At the DFT (r2SCAN) level, a free-standing 0.81 nm diameter [110] nanowire of CoSi (P213) (30 atoms per repeat, as Co15Si15) (remark: not checked against measurements; magnetic here, unlike the bulk, perhaps spuriously) shows an E − E$_{bulk}$ per atom at 0 K of 0.795 eV/atom and a surface excess energy based on nominal area at 0 K of 2.43 J m⁻².

At the LAK on r2SCAN geometries level, a Zn atom (neighbours O at 1.96, 1.97 and 1.98 Å; H at 1.69 Å; nearest metal Ga at 3.27 Å; 1.69 Å from the defect) at interstitial H (charge -1; as H on metal; nearest metals Zn at 1.7 Å, Zn at 2.1 Å, Ga at 2.5 Å, In at 3.2 Å and Zn at 3.4 Å) in amorphous In-Ga-Zn oxide (In:Ga:Zn = 1:3:2) (remark: such values missed their lab check; a learned potential made the glass; usually not the lowest form at this charge) shows a ⁶⁷Zn quadrupole coupling C_Q (eQV_zz/h) of 6.3 MHz and an asymmetry parameter of the nuclear quadrupole interaction of 0.72.

According to r2SCAN with HSE06 band edges, S on O's site in tetragonal BaTiO3 (P4mm) (on the 1b site with 2 Ti neighbours at a mean 2.05 Å, in the growth that favours it most, with chemical potentials relative to the elements of -0.42 eV for S and -2.46 eV for O) (remark: the perfect host is probably unstable at 0 K; not checked against measurements) has an E$_f$(q = +3, E$_F$ = E$_{VBM}$) of -0.95 eV, an E$_f$(q = +2, E$_F$ = E$_{VBM}$) of -0.26 eV, an E$_f$(q = +1, E$_F$ = E$_{VBM}$) of 1.32 eV, an E$_f$(q = 0, E$_F$ = E$_{VBM}$) of 2.26 eV and a defect formation energy with E$_F$ halfway between the VBM and CBM of 2.26 eV.

At the HSE06 ΔSCF on r2SCAN+rVV10 geometries level, a C atom (bonded to 3 H and C) of intact adsorbed Si(nPr)(OMe)3 on surface-hydroxylated m-HfO$_2$($\bar{1}$11) (2.3 OH_t and 2.3 OH_br per nm²) (adsorbed at an areal density of 0.76/nm²) (remark: its lab check passed, but had no case like this) shows a binding energy E$_b$ of the carbon 1s level with respect to the vacuum level of the surface without adsorbates (calibrated to one measured line) of 289.83 eV.